[rev-vdW-DF2] Mo3ReS6Se2 (space group Pmm2) (remark: doubtful: a reported test of magnetic order or of stability may not show what is said of it): density of states within about 0.4 eV of the Fermi level = 0.278 states/eV per atom
[r²SCAN] Mg3Cu8Zn (space group Cm), Ag_Cu center (site 3 of 4), 1 in 24: substitution energy = 0.4 eV
[optB88-vdW] La2Ni2Ga (space group Cmmm): density of states within about 0.2 eV of the Fermi level = 0.737 states/eV per atom
[HSE06] PtNi2Si4 (space group R-3m), (11-20)-oriented surface, 7.3 Å film (remark: doubtful): density of states within about 0.2 eV of the Fermi level = 0.301 states/eV per atom
[HSE03] Mo2Rh5Co (space group Amm2), neutral O_i center, 32-atom cell: density of states within about 0.4 eV of the Fermi level = 0.501 states/eV per atom, spin polarisation near the Fermi level = 4.24 %, net spin moment of the cell = 9.792 μB, largest spin moment on one atom = 2.222 μB
[rVV10] SbPbF7 (space group P-1): calculated widest gap near the Fermi level = 3.481 eV, calculated gap between filled and empty levels = 3.481 eV
[r²SCAN] BaAu2SnS4 (space group I222): energy of formation = -0.9 eV per atom
[r²SCAN] Mg2TaPt3 (space group P4/mmm), (101)-oriented surface, 11.1 Å film: mean distance to the nearest neighbour = 2.694 Å, distance between the film's outermost nuclei = 11.04 Å, shortest distance between two atoms = 2.607 Å
[LDA] Ag4Al3 (space group R3), neutral Va_Ag center (site 1 of 2), 28-atom cell: density of states within about 0.4 eV of the Fermi level = 0.318 states/eV per atom
[PBEsol] B2 PdAl (space group Pm-3m), Mg substituting for Pd, 1 in 16: substitution energy = 1.9 eV
[RS-DDH] ZnN4H8Cl2 (space group C2/m), S_Cl center, 1 in 6 (remark: doubtful): calculated widest gap near the Fermi level = 3.454 eV
[r²SCAN] In4GaAl3P8 (space group Pm), B_Al center (site 3 of 3), 1 in 6: lattice constant a = 6.896 Å, lattice constant b = 3.982 Å, lattice constant c = 13.26 Å, mean distance from the doped site to its 4 nearest neighbours = 2.143 Å, change in volume per atom = -2.717 %
[r2SCAN+rVV10] NiSiO3 (space group C2/c), neutral O vacancy (site 3 of 3), 40-atom cell, from the pure elements (remark: doubtful: it includes the strain energy of another functional's geometry): defect formation energy = 5.9 eV
[PBEsol] Y3Rh3In2 (space group P63/mcm), Ag_In center, 1 in 8: substitution energy = 0.8 eV
[PET-OMat-S (machine-learned potential)] Mo3VSe7Te (space group Cm) (remark: doubtful: it includes the strain energy of another functional's geometry): energy of formation = -0.6 eV per atom
[r²SCAN] ZrNbGe2Sb2 (space group P4mm): density of states within about 0.4 eV of the Fermi level = 0.289 states/eV per atom
[r²SCAN] FeNi9Zn2 (space group P4/mmm): density of states within about 0.4 eV of the Fermi level = 0.727 states/eV per atom, spin polarisation near the Fermi level = -52.51 %, largest spin moment on one atom = 3.159 μB
[r²SCAN] Ta2CrS6 (space group P-31m) (remark: doubtful: it includes the strain energy of another functional's geometry): energy of formation = -1.1 eV per atom
[r²SCAN] CaYAgS3 (space group C2/m), Cl_S center (next to 4 Ag and 2 Y), 1 in 18: substitution energy = 0.5 eV
[SevenNet-0 (machine-learned potential)] Mo5Ir4Ni (space group P4/mmm), (110) surface, 7.7 Å film: surface energy = 2.6 J/m²
[PBEsol] RhPtSi (space group F-43m): density of states within about 0.4 eV of the Fermi level = 0.325 states/eV per atom
[r²SCAN] Pt4Ag (space group C2/m), (100)-oriented surface, 12.2 Å film: work function = 5.5 eV
[r²SCAN] CrPt2Pd (space group P4/mmm), Ni_Cr center, 1 in 8 (remark: doubtful): density of states within about 0.4 eV of the Fermi level = 1.205 states/eV per atom, net spin moment of the cell = 23.48 μB
[BLYP] RbK2Bi (space group P-6m2), Sr_K center (next to 3 Bi and 6 K), 1 in 12 (remark: doubtful: the moment doesn't fit the electron count, so bands are partly filled on this k-mesh): net spin moment of the cell = 0.500 μB, largest spin moment on one atom = 0.057 μB
[MS1] Mg5In (space group R32): density of states within about 0.2 eV of the Fermi level = 0.414 states/eV per atom
[HSE06] Ca2MnI6 (space group P-31m), freestanding sheet, 1 layer: net moment = 0.6 μB per atom
[r2SCAN+D3(BJ)] HfPt4S2Se8 (space group Cm), freestanding sheet, 2 layers (remark: doubtful): electron affinity = 4.8 eV
[r²SCAN] FeNiSe4 (space group P21/c), (010)-oriented surface, 11.6 Å film (remark: doubtful): density of states within about 0.2 eV of the Fermi level = 0.366 states/eV per atom, spin polarisation near the Fermi level = 19.54 %, largest spin moment on one atom = 1.804 μB
[r²SCAN] Sr3AuSn3 (space group P-1), neutral Au_Sn center (next to 2 Sn), 28-atom cell, from the pure elements: defect formation energy = 0.5 eV
[vdW-DF-cx] 1T-platinum disulfide, Zn_Pt center, 1 in 9: calculated gap between filled and empty levels = 0.000 eV
[HSE06] V12AlSn3 (space group Fm-3): energy of formation = -0.2 eV per atom
[optB88-vdW] Sr5N2S2 (space group C2/m), (100)-oriented surface, 11.3 Å film: ionization potential = 3.4 eV